Within PBEsol on HSE06 geometries, the (La_Al–Y_Al) defect complex in α-alumina (charge -1, spin 1/2, about C1 symmetry, nucleus: Y with 7 O at 2.08 to 3.04 Å, part of the defect and with the most spin) (remark: hardly checked against measurements for such a metal; the orbital term is left out, and may be large; the isotropic part lacks core polarization) is found to have an isotropic HFCC of ⁸⁹Y of -88.0 MHz and a ⁸⁹Y dipolar hyperfine coupling constant T (A∥ = A_iso + 2T) of -6.61 MHz.
Within harmonic transition-state theory on optB88-vdW//rev-vdW-DF2, the reaction AlH3(N(CH3)3)* → AlH3* + N(CH3)3* on Al/Sc-terminated Al3Sc(111) precovered with 3.0 (Cp) per nm² (2.03 nm² cell) (remark: the same calculation in rev-vdW-DF2 missed its lab check on clean surfaces' barriers; may include a further rebuilding of the surface; no saddle was found on the path; may be too fast, as any rise to the separated fragments isn't counted) is found to have a log10 γ (reaction probability per gas-phase collision with the surface, no blocking by the layer, 300 °C) of 0.0.
Within LAK on r2SCAN geometries, an O atom (bonded to 3 In; to 3 In and 1 Zn without the defect; 3.95 Å from the defect) at interstitial H (charge -1; as a hydroxyl; nearest metals Zn at 2.5 Å, Zn at 2.6 Å, Zn at 2.7 Å, Zn at 2.7 Å and Zn at 2.8 Å) in a-InZnO (In:Zn = 1:3) (remark: such values missed their lab check; a learned potential made the glass; it may ionize in a larger cell; metals trap two of the electrons, and in HSE06 such forms are almost never as stable as charge +1; includes a lasting rearrangement of the glass) is found to have a ¹⁷O quadrupole coupling constant (C_Q) of 4.25 MHz.
Within r2SCAN + T-matrix and Boltzmann transport, the Ga_Si defect in β-silicon nitride (defect conc. 1E20/cm³, zero charge, 1 unpaired e⁻, directional avg.) (remark: this method missed its lab check; leaves out scattering by the defect's spin or reorientation; may not be converged in the phonon mesh; this method makes the pure crystal's conductivity far too high; a defect's relative effect may be much too large; sensitive to a small gap between the defect's levels) is found to have a reduction in lattice thermal conductivity at 300 K of 60 %.
IrSi (iridium monosilicide) (space group Pnma, No. 62) (MnP prototype, b < a < c setting, [010] tensile loading, other stresses relaxed to zero) was studied in r2SCAN (remark: past the first instability in r2SCAN), where its volume change at 30% tensile strain equals 4.0 %.
An O atom (bonded to 2 Ga and 1 Zn; 2.87 Å from the defect) at an O vacancy with one H 2.5 Å away (charge -1; as H on metal; the missing O was bonded to 2 Ga and 2 Zn; the metals nearest to the vacant site are Zn at 1.6 Å, Ga at 2.1 Å, Ga at 2.2 Å, Zn at 2.4 Å and Ga at 3.6 Å) in a-GaZnO (Ga:Zn = 2:1) was studied in r2SCAN (remark: such values missed their lab check; a learned potential made the glass; metals trap two of the electrons), where its ¹⁷O quadrupole coupling constant (C_Q) equals 4.14 MHz and its EFG asymmetry parameter η equals 0.51.
Within HSE06 on r2SCAN geometries, an O atom (bonded to 2 In and 1 Zn; 2.98 Å from the defect) at an O vacancy holding one H (charge -1; as H on metal; the missing O was bonded to 3 In; nearest metals In at 1.7 Å, In at 2.3 Å, In at 2.5 Å, In at 3.0 Å and In at 3.0 Å) in a-InZnO (In:Zn = 2:1) (remark: such values missed their lab check; a learned potential made the glass; the structure isn't a minimum in HSE06; it may ionize in a larger cell; metals trap two of the electrons, and in HSE06 such forms are almost never as stable as charge +1) is found to have a ¹⁷O quadrupole coupling constant (C_Q) of 4.74 MHz.
Within RPBE ΔSCF on r2SCAN+rVV10 geometries, an F atom (bonded to Ta; F-Ta 1.84 Å) of intact adsorbed TaF5 on pristine NiSi(010) in the Pnma setting with b as the smallest lattice parameter (0.89 nm⁻² coverage) (remark: not checked against measurements; the thin slab distorts; the surface is metastable, as it has a lower form; partly dissociated, with a bond stretched by over 18%; at best metastable, as a reacted form is lower) is found to have a ΔEB(F 1s) + Φ(adsorbate-free surface), relative to the average over 5 F bonded to Ta in gaseous TaF5 of -2.72 eV.
N on O's site next to interstitial H in HfO2 (space group Pca21) (charge -1, spin 1/2, on the O site with 3 Hf at a mean 2.10 Å, about C1 symmetry, nucleus: Hf with 7 O at 2.06 to 2.22 Å, 3.54 Å from the atom with the most spin) was studied in r2SCAN on HSE06 geometries (remark: hardly checked against measurements for such a metal; this charge is never the stable one; the electron may be partly the host's own; the orbital term is left out, and may be large; the isotropic part lacks core polarization), where its Hf-177 isotropic HFCC equals 26.7 MHz and its dipolar ¹⁷⁷Hf hyperfine coupling constant T (A∥ = a_iso + 2T) equals -0.90 MHz.
An O atom (bonded to 2 In and 1 Ga; 3.11 Å from the defect) at an O vacancy (charge +2; the missing O was bonded to 2 In and 1 Ga; nearest metals Ga at 2.2 Å, In at 2.3 Å, In at 2.4 Å, Zn at 3.0 Å and In at 3.0 Å) in In-Ga-Zn oxide (amorphous, 4:1:1 metal atomic ratio) was studied in r2SCAN (remark: such values missed their lab check; a learned potential made the glass; includes a lasting rearrangement of the glass), where its ¹⁷O quadrupole coupling constant (C_Q) equals 2.00 MHz and its EFG asymmetry parameter η equals 0.11.
Within rev-vdW-DF2, Ni(iPr-amd)2 adsorbed on Al/Ni-terminated NiAl(110) precovered with 0.6 iPr-amd per nm² (1.64 nm² cell, iPr-amd: N,N'-diisopropylacetamidinate) (remark: the layer rearranges into a higher form than its reference, and a lower one may exist) is found to have a nearest-neighbour distance from adsorbate Ni to surface Ni of 2.32 Å, a minimum adsorbate–surface Ni–Al distance of 2.61 Å, a minimum adsorbate–surface N–Al distance of 1.97 Å and a largest Ni-N bond length inside the adsorbate of 2.20 Å.
Li+Hf co-substituted GaN in the zinc blende structure (cation site fractions: Li 2.08%, Hf 4.17%) (0 GPa, Ga45Hf2LiN48 quasirandom supercell, single configuration) was studied in r2SCAN+rVV10, where its effective coordination number of gallium equals 4.0, its mean Ga bond length equals 1.946 Å, its effective coordination number of lithium equals 4.0, its mean Li bond length equals 2.028 Å, its effective coordination number of hafnium equals 4.0 and its mean Hf bond length equals 2.033 Å.
The Ge_Y defect in C-type yttrium oxide (charge 0, spin 1/2, on the Y site with 6 O at a mean 2.28 Å, about C3 symmetry, nucleus: Y with 6 O at 2.18 to 2.36 Å, 4.22 Å from the atom with the most spin, mean of 3 alike) was studied in DD-PBE0 on HSE06 geometries (remark: this charge is never the stable one), where its atomic spin population (Voronoi partitioning) equals 0.000 electrons.
Within DD-r2SCAN, vanadium (V, which isn't a vacancy) on Si's site next to a vacancy of C in 4H-SiC (space group P63mc) (on the hexagonal site of C and the quasi-cubic site of Si, net spin 0 μB at charge -1 and 1 μB at charge -2, in a metastable form at charge -1) (remark: may be a broken-symmetry spin state; from an extrapolated curve; such barriers missed their lab check, and real ones can be far lower) is found to have a classical e⁻ capture barrier (CCD curve crossing, q_initial = -1) of 0.25 eV.
Within r2SCAN, N on O's site next to Zr on La's site in hexagonal La2O3 (space group P-3m1) (charge +3, at a 4-fold site of O, C1 symmetry, atom: the defect's N, with 1 O, 1 Zr and 3 La as neighbours) is found to have an on-site force constant along the stiffest axis (all other atoms fixed) of 34.4 eV/Å², a middle eigenvalue of the on-site force-constant matrix with all other atoms held fixed of 6.89 eV/Å² and a minimum principal value of the onsite force-constant tensor Φii (all other atoms clamped) of 4.12 eV/Å².
A Zn atom (neighbours O at 1.88, 1.89, 2.06 and 2.49 Å; nearest metal Ga at 2.92 Å; 2.95 Å from the defect) at interstitial H (charge +1; as a hydroxyl; nearest metals Ga at 2.3 Å, Ga at 2.6 Å, In at 2.7 Å, Zn at 3.0 Å and Ga at 3.2 Å) in In-Ga-Zn oxide (amorphous, 1:4:1 metal atomic ratio) was studied in HSE06 on r2SCAN geometries (remark: such values missed their lab check; a learned potential made the glass; the sign means little, as η is near 1), where its C_Q (e²qQ/h) of ⁶⁷Zn equals -44.6 MHz and its EFG asymmetry parameter η equals 1.
An O atom (neighbours Ga at 1.89 Å (which has 4 O), Ga at 1.92 Å (4 O), Ga at 1.96 Å (4 O); H at 2.20 Å; 1.86 Å from the defect) at an O vacancy holding one H (charge +1; as H on metal; the missing O was bonded to 3 Ga; nearest metals Ga at 1.8 Å, Ga at 1.9 Å, Ga at 2.2 Å, Ga at 3.6 Å and Ga at 3.8 Å) in a-InGaO (In:Ga = 1:5) was studied in r2SCAN ΔSCF (remark: not checked against measurements; a learned potential made the glass; without the cell's charged background, about 0.2 eV higher per unit of positive charge), where its O 1s BE shift vs. mean O BE of the defect-free film equals 0.26 eV.
Within binary-encounter-Bethe (BEB) theory on G0W0 levels//ωB97X-D3(BJ), gaseous GaOI (name: iodooxogallium) (remark: not checked against measurements) is found to have a total electron-impact ionization cross section Q_ion(12 eV) of 0.508 Å², a total electron-impact ionization cross section Q_ion(15 eV) of 2.07 Å², a total electron-impact ionization cross section Q_ion(20 eV) of 4.37 Å², a total electron-impact ionization cross section Q_ion(30 eV) of 7.11 Å², a total electron-impact ionization cross section Q_ion(50 eV) of 9.21 Å² and a total electron-impact ionization cross section Q_ion(70 eV) of 9.58 Å².
Ag diffusion along the Σ5 (001) twist GB in fcc Cu was studied in PBEsol (remark: the same calculation in r2SCAN missed its lab check), where its diffusion barrier of the Ag_CuV_Cu pair along [310] equals 0.48 eV, its diffusion barrier of the Ag_CuV_Cu pair along [-130] equals 0.61 eV, its activation energy for migration of the Ag interstitial or interstitialcy along [310] equals 0.86 eV and its activation energy for migration of the Ag interstitial or interstitialcy along [-130] equals 0.84 eV.
Within B3LYP-D4/C-PCM with no outer waters, the [Ni(C3H4N2)3(H2O)3]²⁺ complex in water (octahedral, triplet, ligand bound by 3 ring N, protonated at ring N ×3; ligand, in any protonation state: imidazole) is found to have a Ni–N(ring) distance of 2.062 Å and a Ni–O(H2O) bond length of 2.165 Å.
A neutral N atom on As's site in bare GaAs(111)A(2×2) slab (surface cell area 1.66 nm²) was studied in HSE06-D3(BJ)//r2SCAN+rVV10 (remark: r2SCAN+rVV10 missed its lab check), where its segregation energy from the sixth atomic layer to the second atomic layer (a fourfold site), negative if favourable equals 0.12 eV, its energy change on moving the atom from the sixth atomic layer to a threefold second-layer site, negative if favourable equals -0.40 eV and its segregation energy from the sixth to the fourth atomic layer, negative if favourable equals 0.15 eV.
The (C_O–Sc_Hf) defect complex in ordered Hf0.5Zr0.5O2 (space group Pc, No. 7) (polar orthorhombic phase, Hf and Zr in alternate (001) planes, charge 0, spin 1/2, on the O site with 2 Hf and 1 Zr at a mean 2.11 Å, about C1 symmetry, nucleus: Zr with 6 O at 2.04 to 2.34 Å and 1 C at 2.36 Å, 2.36 Å from the atom with the most spin) was studied in PBEsol on HSE06 geometries (remark: this charge is never the stable one; the isotropic part lacks core polarization), where its anisotropic component (A∥ − A_iso)/2 of the ⁹¹Zr hyperfine tensor equals -8.82 MHz.
Mo((CH3)3CN)2(N(CH3)2)2* → Mo(CH3C(CH2)(CH3)N)((CH3)3CN)(N(CH3)2)2* + H* on Mo(110) with 5.7 CH3/nm² preadsorbed (1.75 nm² surface supercell) was studied in harmonic transition-state theory on r2SCAN+rVV10//rev-vdW-DF2 (remark: the same calculation in rev-vdW-DF2 missed its lab check on clean surfaces' barriers; getting through the layer probably has a higher barrier; may be too fast, as any rise to the separated fragments isn't counted), where its log10 kf(200 °C) in s⁻¹ equals -0.1, its log10 kf(300 °C) in s⁻¹ equals 0.9, its log10 kf(400 °C) in s⁻¹ equals 1.6 and its log10 γ (reaction probability per gas-phase collision with the surface, no blocking by the layer, 300 °C) equals -9.9.
A Zn atom (neighbours O at 1.94, 2.01 and 2.05 Å; H at 1.64 Å; nearest metal In at 3.10 Å; 1.64 Å from the defect) at an O vacancy with one H 4.0 Å away (charge -1; as H on metal; the missing O was bonded to 2 In and 2 Zn; the metals nearest to the vacant site are Ga at 1.6 Å, In at 1.6 Å, Zn at 2.1 Å, Ga at 3.2 Å and Zn at 3.4 Å) in In-Ga-Zn oxide (amorphous, 3:1:1 metal atomic ratio) was studied in LAK ΔSCF on r2SCAN geometries (remark: not checked against measurements; a learned potential made the glass; it may ionize in a larger cell; metals trap two of the electrons, and in HSE06 such forms are almost never as stable as charge +1; without the cell's charged background, about 0.2 eV higher per unit of positive charge), where its Zn 2p BE shift vs. mean Zn BE of the defect-free film equals -0.22 eV.
solid Dy(C11H24N3)(C5H5)2 (C11H24N3 has SMILES CC(C)[N-]C(=NC(C)(C)C)NC(C)C) (molecular crystal, space group 61 (Pbca), unit cell of 8 formula units) was studied in rev-vdW-DF2, where its average Dy–N bond length equals 2.301 Å, its average Dy–C bond length equals 2.671 Å, its minimum intermolecular C–H distance equals 2.67 Å, its shortest intermolecular H···H distance equals 2.15 Å and its shortest intermolecular C···C distance equals 3.49 Å.
Within PBEsol on HSE06 geometries, the (Fe_Ga–Mg_Ga) defect complex in β-gallium oxide (charge 0, spin 2, on the Ga site with 6 O at a mean 2.00 Å and the Ga site with 6 O at a mean 2.00 Å, about C1 symmetry, nucleus: O with 1 Fe at 1.79 Å, 1 Ga at 1.88 Å and 1 Mg at 2.13 Å, 1.79 Å from the atom with the most spin) is found to have an isotropic part of the ¹⁷O hyperfine tensor of -6.30 MHz, an anisotropic ¹⁷O hyperfine coupling constant b (A∥ = a + 2b) of 4.84 MHz, a ¹⁷O NQCC of -5.04 MHz and an atomic spin population (Voronoi partitioning) of 0.184 electrons.
Within PBEsol on HSE06 geometries, the (B_In–H_i) defect complex in zinc-blende indium phosphide (space group F-43m, No. 216) (charge 0, spin 1/2, about C3v symmetry, nucleus: P with 1 H at 1.94 Å and 3 In at 2.54 Å, with the most spin) (remark: this charge is never the stable one) is found to have an atomic spin population (Voronoi partitioning) of 0.452 electrons.
An O atom (bonded to 3 In and 1 Zn; 1.73 Å from the defect) at interstitial H (charge -1; as a hydroxyl; nearest metals In at 2.5 Å, In at 2.5 Å, Zn at 2.5 Å, In at 2.6 Å and In at 2.7 Å) in In-Ga-Zn oxide (amorphous, 5:1:3 metal atomic ratio) was studied in r2SCAN (remark: such values missed their lab check; a learned potential made the glass; it may ionize in a larger cell; metals trap two of the electrons, and in HSE06 such forms are almost never as stable as charge +1; includes a lasting rearrangement of the glass), where its ¹⁷O quadrupole coupling constant (C_Q) equals 3.24 MHz and its EFG asymmetry parameter η equals 0.88.
Within r2SCAN+rVV10, an O vacancy near the interface of SiO2 on the polar faces of 4H-SiC (5.2 Å into the amorphous SiO2 from interface 1, the Si face, (0001), of 4H-SiC against SiO2, total charge 0, reaction: Si-Si + a free H atom → Si• + H-Si, or a bridge of H) (remark: one path at one site in one model; not checked against measurements) is found to have an EFS relative to neutral site + free H atom of -2.05 eV.
A Ga atom (bonded to 4 O; 3.46 Å from the defect) at interstitial H (charge -1; as H on metal; nearest metals Zn at 1.6 Å, Zn at 1.8 Å, Zn at 2.9 Å, In at 3.3 Å and Ga at 3.5 Å) in In-Ga-Zn oxide (amorphous, 1:2:1 metal atomic ratio) was studied in LAK on r2SCAN geometries (remark: such values missed their lab check; a learned potential made the glass; usually not the lowest form at this charge; includes a lasting rearrangement of the glass), where its ⁷¹Ga quadrupolar coupling constant C_Q equals 14.8 MHz.
The band of the wag of SiH2 bonded to two O (one mode per cell) at the reacting site after the step O-SiH2(NEt2)* + H2O → O-SiH2(OH)* + HNEt2 (earlier: SiH2(NEt2)2 binds at O-H and loses NEt2 as HNEt2) on amorphous InGaZnO4 with 6.9 OH/nm² (1.2 nm² supercell) was studied in r2SCAN+rVV10 (remark: one small patch, and a learned potential made the glass; the product may have lower forms), where its participation of the named motion in the band equals 63 %.
an As dangling bond (backed by one As, one Ga and one In) near the interface of Al2O3 on As-terminated In0.5Ga0.5As(001) (1.4 Å into the In0.5Ga0.5As from interface 2, the lower As-terminated (001) face of In0.5Ga0.5As against Al2O3, total charge 0, reaction: As-H + H2O → As-OH + H2) was studied in HSE06 (remark: one path at one site in one model; an end point may not be fully relaxed; may include a change elsewhere in the stack; more than one step, with one saddle converged; the path dips below its start; not checked against measurements), where its ΔE‡ (forward) equals 1.86 eV.